When single Sc atom on freestanding 1T-TiS₂ monolayer with two S vacancies at nearest sites on opposite faces is calculated with rev-vdW-DF2 on r2SCAN+rVV10 geometries (remark: the same calculation in r2SCAN+rVV10 missed its lab check; the empty opening is metastable), the E_TS (through-sheet penetration, free atom = 0) is -4.44 eV and the energy change from an adatom on the pristine sheet to the transition state for crossing the sheet is 1.67 eV. We ran HSE06-D3(BJ) on r2SCAN+rVV10 geometries on Cl/1H-WSe₂ (one Cl atom, free-standing monolayer, one top-side V_Se) (remark: r2SCAN+rVV10 missed the one such barrier measured; bonds of the sheet break open; partly strain, at r2SCAN+rVV10's lattice constant) and found that its relative energy ΔE at the permeation TS (vs. free atom) is 3.97 eV, its transition-state energy for passing through the sheet, relative to ½ Cl₂ is 5.29 eV and its energy at the highest point of the path through the sheet, relative to an adatom on the pristine sheet is 4.91 eV. We ran RPBE on r2SCAN+rVV10 geometries on one Nb atom on free-standing pristine monolayer 1T-PtS2 (remark: the same calculation in r2SCAN+rVV10 missed its lab check) and found that its E_TS (through-sheet penetration, free atom = 0) is -3.75 eV. We ran RPBE on r2SCAN+rVV10 geometries on one Hf atom on free-standing monolayer 1H-WSe2 with two neighbouring empty Se columns (remark: the same calculation in r2SCAN+rVV10 missed its lab check) and found that its E_TS (through-sheet penetration, free atom = 0) is -3.59 eV and its energy change from an adatom on the pristine sheet to the transition state for crossing the sheet is -2.60 eV. When one O atom on free-standing graphene with a divacancy whose 4 rim atoms each carry one H is calculated with HSE06-D3(BJ) on r2SCAN+rVV10 geometries (remark: r2SCAN+rVV10 missed the one such barrier measured; partly strain, at r2SCAN+rVV10's lattice constant), the relative energy ΔE at the permeation TS (vs. free atom) is -1.09 eV, the transition-state energy for passing through the sheet, relative to ½ O₂ is 1.59 eV and the energy at the highest point of the path through the sheet, relative to an adatom on the pristine sheet is 0.51 eV. We ran rev-vdW-DF2 on r2SCAN+rVV10 geometries on one Y atom on free-standing monolayer 1T-PtSe2 with two Se vacancies, one in each face and as close as they can be (remark: the same calculation in r2SCAN+rVV10 missed its lab check) and found that its E_TS (through-sheet penetration, free atom = 0) is -6.29 eV and its energy change from an adatom on the pristine sheet to the transition state for crossing the sheet is -2.01 eV. When lone Ca atom on a substrate-free pristine 1T-ZrS₂ single layer is calculated with rev-vdW-DF2 on r2SCAN+rVV10 geometries (remark: the same calculation in r2SCAN+rVV10 missed its lab check; may not be converged), the E_TS (through-sheet penetration, free atom = 0) is 0.51 eV. We ran HSE06+rVV10 on r2SCAN+rVV10 geometries on one Zr atom on free-standing monolayer 1H-MoTe2 with two Te vacancies, one in each face and as close as they can be (remark: the same calculation in r2SCAN+rVV10 missed its lab check) and found that its E_TS (through-sheet penetration, free atom = 0) is -5.76 eV and its energy change from an adatom on the pristine sheet to the transition state for crossing the sheet is -3.17 eV. When one S atom + pristine 1L-MoS₂ (1H phase, no substrate) is calculated with RPBE-D3(0) on r2SCAN+rVV10 geometries (remark: r2SCAN+rVV10 missed the one such barrier measured; bonds of the sheet break open; the guest pulls one of the sheet's atoms from its place; changing places with one of the sheet's atoms may be far easier; partly strain, at r2SCAN+rVV10's lattice constant), the relative energy ΔE at the permeation TS (vs. free atom) is 3.31 eV. When Sr/1T-HfSe₂ monolayer with one upper-face Se monovacancy (one Sr atom, no substrate) is calculated with rev-vdW-DF2 on r2SCAN+rVV10 geometries (remark: the same calculation in r2SCAN+rVV10 missed its lab check; may not be converged), the E_TS (through-sheet penetration, free atom = 0) is 0.03 eV and the energy change from an adatom on the pristine sheet to the transition state for crossing the sheet is 3.19 eV. When a single S atom on suspended monolayer h-BN with a tetravacancy formed by removing one N and its three nearest neighbours, its 6 edge atoms substituted by O is calculated with r2SCAN+rVV10 (remark: not checked against measurements; roughly relaxed, and needn't be a minimum or a saddle), the total energy referenced to the isolated atom, held at the widest channel's constriction is 0.65 eV. We ran r2SCAN+rVV10 on one Si atom on free-standing pristine monolayer 1H-WSe2 (remark: r2SCAN+rVV10 missed the one such barrier measured; bonds of the sheet break open; new bonds form within the sheet) and found that its relative energy ΔE at the permeation TS (vs. free atom) is 0.28 eV. We ran HSE06-D3(BJ) on r2SCAN+rVV10 geometries on one Cl atom on free-standing graphene with a single C vacancy whose 3 rim atoms are replaced by N (remark: r2SCAN+rVV10 missed the one such barrier measured; bonds of the sheet break open; partly strain, at r2SCAN+rVV10's lattice constant) and found that its relative energy ΔE at the permeation TS (vs. free atom) is 4.45 eV, its transition-state energy for passing through the sheet, relative to ½ Cl₂ is 5.77 eV and its energy at the highest point of the path through the sheet, relative to an adatom on the pristine sheet is 5.13 eV. When single Re atom on bicrystalline freestanding monolayer h-BN, 21.8° tilt boundary, 5-7 ring structure with N-N bonds is calculated with HSE06+rVV10 on r2SCAN+rVV10 geometries (remark: the same calculation in r2SCAN+rVV10 missed its lab check; the saddle is unconfirmed), the E_TS (through-sheet penetration, free atom = 0) is 1.27 eV and the energy change from an adatom on the pristine sheet to the transition state for crossing the sheet is 1.48 eV. When one Br atom + pristine 1L-WS₂ (1H phase, no substrate) is calculated with RPBE-D3(0) on r2SCAN+rVV10 geometries (remark: r2SCAN+rVV10 missed the one such barrier measured; bonds of the sheet break open; new bonds form within the sheet; partly strain, at r2SCAN+rVV10's lattice constant), the relative energy ΔE at the permeation TS (vs. free atom) is 9.24 eV and the transition-state energy for passing through the sheet, relative to ½ Br₂ is 10.36 eV. We ran RPBE-D3(0) on r2SCAN+rVV10 geometries on one Br atom on free-standing graphene with a divacancy rebuilt as three pentagons and three heptagons (remark: r2SCAN+rVV10 missed the one such barrier measured; bonds of the sheet break open; partly strain, at r2SCAN+rVV10's lattice constant) and found that its relative energy ΔE at the permeation TS (vs. free atom) is 7.55 eV, its transition-state energy for passing through the sheet, relative to ½ Br₂ is 8.67 eV and its energy at the highest point of the path through the sheet, relative to an adatom on the pristine sheet is 8.35 eV.